First-principles data

* KPHF₅ in P4/nmm, tetragonal: G0W0 with the Bethe-Salpeter equation (from r2SCAN) calculated optical gap E_opt from G_0W_0 plus the Bethe-Salpeter equation 10.18 eV, lowest direct exciton energy (G0W0+BSE) 10.22 eV, calculated electron–hole binding energy counted in the optical gap E_opt 2.44 eV
* ordered Cd₀.₅Zn₀.₅S₂C₂N₂ in C2, monoclinic: G0W0 with the Bethe-Salpeter equation (from r2SCAN) calculated optical gap E_opt from G_0W_0 plus the Bethe-Salpeter equation 4.61 eV, lowest direct exciton energy (G0W0+BSE) 4.61 eV, calculated electron–hole binding energy counted in the optical gap E_opt 2.22 eV
* Ba₂BiScO₆ in Fm3̄m, cubic: G0W0 with the Bethe-Salpeter equation (from r2SCAN) calculated optical gap E_opt from G_0W_0 plus the Bethe-Salpeter equation 3.41 eV, lowest direct exciton energy (G0W0+BSE) 3.41 eV, calculated electron–hole binding energy counted in the optical gap E_opt 0.42 eV
* Cs₂TiOF₄ in P4mm, tetragonal: G0W0 with the Bethe-Salpeter equation (from r2SCAN) calculated optical gap E_opt from G_0W_0 plus the Bethe-Salpeter equation 4.25 eV, lowest direct exciton energy (G0W0+BSE) 4.26 eV, calculated electron–hole binding energy counted in the optical gap E_opt 3.41 eV
* cubic RbMgH₃: G0W0 with the Bethe-Salpeter equation (from r2SCAN) (remark: estimated for the indirect exciton, with the direct one at 6.30 eV) calculated optical gap E_opt from G_0W_0 plus the Bethe-Salpeter equation 4.20 eV
* antifluorite K₂O in Fm3̄m, cubic: G0W0 with the Bethe-Salpeter equation (from r2SCAN) (remark: estimated for the indirect exciton, with the direct one at 3.42 eV) calculated optical gap E_opt from G_0W_0 plus the Bethe-Salpeter equation 2.96 eV
* AlSbO₃ in R3̄, rhombohedral: G0W0 with the Bethe-Salpeter equation (from r2SCAN) (remark: estimated for the indirect exciton, with the direct one at 5.10 eV) calculated optical gap E_opt from G_0W_0 plus the Bethe-Salpeter equation 4.27 eV
* Li₃HSe in Pm3̄m, cubic: G0W0 with the Bethe-Salpeter equation (from r2SCAN) (remark: estimated for the indirect exciton, with the direct one at 5.52 eV) calculated optical gap E_opt from G_0W_0 plus the Bethe-Salpeter equation 4.96 eV